First-principles data

Compound, Space group, System, Method, Remark, Result
amorphous In-Ga-Zn oxide (In:Ga:Zn = 2:1:3), -, "Zn atom (bonded to 4 O; to 5 O without the defect; 3.29 Å from the defect) at an O vacancy (charge +2; the missing O was bonded to 1 In and 3 Zn; nearest metals Zn at 1.9 Å, Zn at 2.1 Å, In at 2.5 Å, Zn at 2.6 Å and Zn at 3.1 Å)", HSE06 on r2SCAN geometries, such values missed their lab check; a learned potential made the glass, quadrupole coupling C_Q of ⁶⁷Zn -26.3 MHz
amorphous In-Ga-Zn-O (In:Ga:Zn = 1:3:2), -, "Ga atom (bonded to 4 O; 3.71 Å from the defect) at interstitial H (charge +1; as a hydroxyl; nearest metals Ga at 2.4 Å, Zn at 2.6 Å, In at 3.0 Å, Ga at 3.1 Å and Zn at 3.3 Å)", r2SCAN, "not checked against measurements; a learned potential made the glass; without the cell's charged background, about 0.2 eV higher per unit of positive charge; with the core hole its sign may differ", initial-state Ga 1s binding-energy shift (relative to its element's mean in the defect-free film) 0.04 eV; initial-state Ga 1s binding-energy shift (relative to the same atom without the defect) 0.04 eV
In-Ga-O in the amorphous phase (In:Ga at. ratio 1:2), -, "In atom (neighbours O at 2.07, 2.07, 2.20, 2.28, 2.28 and 2.53 Å; nearest metal In at 3.02 Å), quenched structure 8, no defects", HSE06 ΔSCF on r2SCAN geometries, not checked against measurements; a learned potential made the glass, core-level In 3d binding-energy shift (relative to its element's mean in the defect-free film) 0.48 eV
amorphous In-Ga-Zn oxide (In:Ga:Zn = 1:1:2), -, "Zn atom (neighbours O at 1.93, 1.94 and 2.18 Å; H at 1.61 Å; nearest metal Ga at 2.93 Å; 1.61 Å from the defect) at two interstitial H from a split H2 (charge 0; as one H on metal and a hydroxyl; the metals nearest to either H are Zn at 1.6 Å, Zn at 2.5 Å, In at 2.6 Å, In at 2.6 Å and In at 2.8 Å)", HSE06 ΔSCF on r2SCAN geometries, not checked against measurements; a learned potential made the glass, core-level Zn 2p binding-energy shift (relative to its element's mean in the defect-free film) -0.22 eV
Ga2O3 with an amorphous structure, -, "Ga atom (bonded to 4 O; 3.12 Å from the defect) at an O vacancy (charge +2; the missing O was bonded to 3 Ga; nearest metals Ga at 2.1 Å, Ga at 2.2 Å, Ga at 3.0 Å, Ga at 3.1 Å and Ga at 3.3 Å)", r2SCAN, "not checked against measurements; a learned potential made the glass; without the cell's charged background, about 0.2 eV higher per unit of positive charge; with the core hole its sign may differ", initial-state Ga 1s binding-energy shift (relative to its element's mean in the defect-free film) 0.42 eV; initial-state Ga 1s binding-energy shift (relative to the same atom without the defect) 0.43 eV
acid-assisted (H3O⁺) Si–N bond breaking by H2O at SiF2-NH in the Si3N4 model ring SiF2NH(SiH2NH) in aqueous medium, -, "microsolvated by 3 additional H2O, c(etchant) = 1 mol/L, direct path without an adduct", PBE0-D3(BJ)/SMD//B3LYP-D4, this method missed its lab check, Gibbs energy of the reactant complex relative to the separated reactants (25 °C) 28.2 kJ/mol; Gibbs energy of the product complex relative to the separated reactants (25 °C) -107.6 kJ/mol
TaN (22-45) twin boundary (WC type), -, -, PBEsol + Landauer transport, "the same calculation in r2SCAN missed its lab check on pure metals' clean boundaries; a lower structure may exist; sensitive to the cell, as the crystal has few channels; its magnetic state is unsure", specific resistance 60.5 fΩ m²; mean electron reflection probability 69.7 %; Landauer conductance per area 0.01152 ×10¹⁵ S/m²
4H-silicon carbide, -, "C–Ti complex (C(i)–Ti(Si)), 4H polytype, charge -1, spin 1/2, on the quasi-cubic site of Si, about Cs symmetry, nucleus: C with 1 C at 1.38 Å, 1 Si at 1.71 Å and 1 Ti at 1.91 Å, part of the defect and with the most spin", HSE06, -, isotropic ¹³C hyperfine coupling a 44.5 MHz; axial ¹³C hyperfine coupling b (A∥ = a + 2b) 45.8 MHz; net spin on the atom (in its Voronoi cell) 0.491 electrons; net s spin on the atom (in its PAW sphere) 0.015 electrons; net p spin on the atom (in its PAW sphere) 0.258 electrons
a free-standing (100) film of 8 cation layers cut from tetragonal (P42/nmc) Hf0.5Zr0.5O2, -, "indexed on a 3.6 × 3.6 × 5.2 Å cell, Hf and Zr in alternate planes, with 1 HF taken up on each face per 37 Å² cell", one-shot HSE06 on r2SCAN+rVV10 orbitals and geometries, not checked against measurements, energy of the crystal that it was cut from relative to the bulk monoclinic (P21/c) phase 125.5 meV per cation
gaseous WO2I, -, name: iododioxotungsten, G0W0@ωB97X-D3(BJ)//ωB97X-D3(BJ), not checked against measurements, "binding energy of occupied level 13 (counted from the highest, with levels of like energy grouped) 28.7 eV"
AlN(0001) with 75% F coverage relative to the top-layer Al sites, -, "O atom (bonded to C, and to Al of the surface) of intact adsorbed acetic acid, adsorbed at an areal density of 1.00/nm²", HSE06 ΔSCF on r2SCAN+rVV10 geometries, "its lab check passed, but had no case like this; the slab has an unscreened polarization field; the slab's own field lowers the top's lines by roughly 0.55 eV against the substrate's; a bond of the surface opens", "core-level O 1s binding energy (from the vacuum level of the adsorbate-free surface, calibrated to one measured line) 540.15 eV"
"initially bare monoclinic HfO2(-111), then modified (O replaced by 2 Cl: 3.1 per nm²)", -, "recoil ejection of HfCl from the surface, kick along the outward normal to the group HfCl as a whole with ligands that it shared with its neighbours, which has 4 Hf-O, 1 Hf-Cl and 1 Cl-Hf bonds to the surface and whose Hf lies 2.33 Å below the highest atom, 1.31 nm² cell at 0 K, one trajectory after a recoil of 25.31 eV, the departing fragment being the kicked atoms with any ligands that hung on them, less any that have broken away", r2SCAN molecular dynamics, -, kinetic energy of the departing fragment along the normal (at 101.2 fs) 5.30 eV; kinetic energy of the departing fragment along the normal (at 127.43 fs) 4.04 eV; kinetic energy of the departing fragment along the normal (at 155.63 fs) 2.15 eV; kinetic energy of the departing fragment along the normal (at 195.96 fs) 1.93 eV; kinetic energy of the departing fragment along the normal (at 235.58 fs) 1.82 eV; kinetic energy of the departing fragment along the normal (at 284.21 fs) 1.37 eV
amorphous In-Zn oxide (In:Zn = 1:2), -, "O atom (bonded to 2 In and 2 Zn; 3.30 Å from the defect) at an O vacancy (charge +2; the missing O was bonded to 1 In and 3 Zn; nearest metals Zn at 2.0 Å, Zn at 2.1 Å, Zn at 2.5 Å, In at 2.8 Å and In at 2.9 Å)", r2SCAN, "not checked against measurements; a learned potential made the glass; includes a lasting rearrangement of the glass; without the cell's charged background, about 0.2 eV higher per unit of positive charge; with the core hole its sign may differ", initial-state O 1s binding-energy shift (relative to its element's mean in the defect-free film) -0.21 eV; initial-state O 1s binding-energy shift (relative to the same atom without the defect) -0.15 eV
In-Ga-O in the amorphous phase (In:Ga at. ratio 3:1), -, "O atom (bonded to 3 In and 1 Ga; 3.66 Å from the defect) at an O vacancy (charge +2; the missing O was bonded to 2 In and 2 Ga; nearest metals Ga at 2.0 Å, Ga at 2.1 Å, In at 2.6 Å, In at 2.7 Å and In at 3.6 Å)", r2SCAN, such values missed their lab check; a learned potential made the glass, quadrupole coupling C_Q of ¹⁷O -1.56 MHz; field-gradient asymmetry η 0.81
KTaO3 (perovskite), -, "(111)-oriented film, +2% biaxial strain, Cm, apc ≤ bpc ≤ cpc", PBEsol on r2SCAN+rVV10 geometries, this method missed its lab check, optical permittivity along a 5.39; optical permittivity along b 5.39; optical permittivity along c 5.33
diamond-cubic germanium, Fd-3m, "S–C complex (SGe–CGe), at the measured lattice, charge +1, spin 1/2, about C3v symmetry, nucleus: Ge with 4 Ge at 2.45 Å, 7.49 Å from the atom with the most spin, mean of 3 alike", PBEsol on HSE06 geometries, -, net spin on the atom (in its Voronoi cell) 0.008 electrons
the reaction IrCp(CO)2* → Ir(CO)2* + (Cp)* on Ir(111) precovered with 5.6 NH per nm², -, 1.61 nm² cell, r2SCAN+rVV10//rev-vdW-DF2, "the same calculation in rev-vdW-DF2 missed its lab check on clean surfaces' barriers; the layer has a lower arrangement that the search missed; the barrier may be too high, as the path starts above the reactants' lowest state; counts from the reactant's rearranged layer; the top may be too high, as its layer is in a higher form than the reactant's; the search may have missed a lower arrangement of the layer; no saddle was found on the path", energy of the proposed path's top relative to the gas-phase reactant 0.00 eV
In2O3 with an amorphous structure, -, "O atom (bonded to 3 In at 2.02 to 2.12 Å) (the higher in coupling of 2 such), quenched structure 6, no defects", LAK on r2SCAN geometries, such values missed their lab check; a learned potential made the glass, quadrupole coupling C_Q of ¹⁷O 5.48 MHz
amorphous In-Ga-Zn-O (In:Ga:Zn = 2:3:1), -, "O atom (bonded to 1 In and 2 Ga at 1.84 to 2.23 Å), quenched structure 5, no defects", r2SCAN with semicore states, such values missed their lab check; a learned potential made the glass, quadrupole coupling C_Q of ¹⁷O 5.95 MHz
polar orthorhombic (Pca21) ZrO2 with Ga on 6.25% of the cation sites and compensating vacancies on 1.56% of the O sites, -, "lattice-matched to the polar phase's (111) plane under -1% biaxial strain, own minimum-energy orientation, cation disorder from a single Zr30Ga2O63 SQS", r2SCAN+rVV10, not checked against measurements; the best-oriented polar phase is strongly distorted, shortest edge of the pseudocubic cell 5.045 Å; middle edge of the pseudocubic cell 5.070 Å; longest edge of the pseudocubic cell 5.252 Å
Ga-Zn-O in the amorphous phase (Ga:Zn at. ratio 1:5), -, "O atom (bonded to 4 Zn; 3.14 Å from the defect) at an O vacancy holding two H (charge 0; as two H on metals; the missing O was bonded to 1 Ga and 3 Zn; nearest metals Ga at 1.8 Å, Zn at 2.0 Å, Zn at 2.7 Å, Zn at 2.8 Å and Zn at 3.1 Å)", LAK on r2SCAN geometries, such values missed their lab check; a learned potential made the glass, quadrupole coupling C_Q of ¹⁷O 1.45 MHz
interstitial H in amorphous In-Al-Zn oxide (In:Al:Zn = 3:1:2), -, "charge -1, as a hydroxyl whose O is bonded to In at 2.13 Å, In at 2.14 Å, with the next O 1.72 Å from H", r2SCAN, a learned potential made the glass; this method's wavenumbers just missed their lab check, harmonic O-H stretch wavenumber 3245 cm-1; O-H bond length 0.986 Å; Bader charge of H 0.61 e
MgF2 (bulk), P42/mnm, "etch reaction MgF2(s) + H(Me2amd)(g) → MgF(Me2amd)(g) + HF(g) (Me2amd = N,N'-dimethylacetamidinate)", HSE06-D3(BJ)//r2SCAN+rVV10, only r2SCAN+rVV10 has a lab check's verdict, overall reaction energy per atom removed 4.11 eV
"NH2/H-terminated Si(100)-(2×1) (one of each per dimer, all NH2 on the same side of the dimer row)", -, "N atom (bonded to 3 Si of the surface) of reacted NF3 (split into N (on Si) and 3 × F (on Si)), adsorbed at an areal density of 0.85/nm²", PBEsol ΔSCF on r2SCAN+rVV10 geometries, not checked against measurements; other products may be lower, core-level N 1s binding-energy shift (relative to N bonded to 3 F in gaseous NF3) -12.72 eV